Computed values

We ran a model fitted to full electron-phonon transport (PBEsol, on bands fitted to HSE06's) on CsAsCl4 (No. 4) and found that its best power factor with electrons, as a mean over directions, by a model fitted to full matrix elements is 3.8 μW/(cm K²).
When the (110) surface of Sr2Pd2Ge (Fdd2) is calculated with r2SCAN, the surface energy is 0.87 J/m².
We ran r2SCAN, with independent particles on Dy2BC (No. 12) and found that its film's extinction coefficient k at 193 nm is 1.41, its film's refractive index n at 193 nm is 1.81 and its thickness for an optical density of 3 at 193 nm is 76 nm.
When the (010) surface of Hg2TeO4 (C2/c) is calculated with r2SCAN+rVV10, the ionization energy is 6.96 eV.
We ran r2SCAN with independent particles and HSE06's gap, at long wavelengths on K2TeO3 (potassium tellurate(IV)) (No. 147) (gap: HSE06, wavelength: 589, thickness: 500) and found that its long-wave refractive index by independent particles is 1.70 and its long-wave birefringence by independent particles is 0.096.
We ran rev-vdW-DF2 on tetradymite Bi2Te2S and found that its density is 7.36 g/cm³ and its energy above competing phases is -14 meV/atom. Measurements on it find a density of 7.3 g/cm³ (tetradymite).
When TiV2O6 (Cm) is calculated with r2SCAN+U, the largest atomic moment is 0.78 μB, the magnetisation is 0.00 T and the lead of parallel spins over the best other order is -1 meV per magnetic atom.
When orthorhombic dicalcium germanide is calculated with r2SCAN, the electronic permittivity by r2SCAN is 12.75.